Calculated properties

formula, symmetry, functional, computed band gap [eV]
RhPd2Pt2, C2/m, DFT (r2SCAN), 0.00